First-principles data

- NaLiSc$_2$S$_4$ (space group P3m1), biaxial ε$_∥$ = -1.5%, (0001) plane: PBEsol orientationally averaged effective hole mass (harmonic average) 0.480 m_0, energy difference ΔE with respect to the unstrained lattice 4.091 meV/atom, average of the two in-plane principal stresses (tension taken as positive) -2.305 GPa
- SbO2IF8 (space group P21/c): r2SCAN+D3(BJ)-ATM calculated direct band gap 3.424 eV